Simulation summary

monoclinic InGa₄Al₃Sb₆As₂ in Pm
functional: DFT (PBEsol)
mixing enthalpy with respect to Pm InGa₄Al₃As₈ and Pm InGa₄Al₃Sb₈: 15.38 meV atom⁻¹